DFT results

Q: What does transition-state theory on r2SCAN+rVV10 give for the reaction C8H10N* + H2 → PhNMe2 + H* at a full inhibitor layer of N,N-dimethylaniline (bound by PhNMe2 → C8H10N* + ½ H2; 2.0 per nm²) on bare W(110) (1.48 nm² cell, gas at 10 Pa) (remark: this method missed its lab check on layers' densities and losses)?
A: The Arrhenius activation energy for reaction from the adsorbed state (250 °C) is 0.30 eV, the log10 of the forward prefactor in s⁻¹ at 250 °C, with the adsorbed state as the initial state is 9.9, the decadic logarithm of the rate coefficient in s⁻¹ for reaction out of the adsorbed state at 250 °C is 7.0 and the log10 of the reactive sticking coefficient at 250 °C is -17.3.